DFT results

* Rb2Ag7 in No. 164: DFT-r2SCAN volume 23.6 Å³ per atom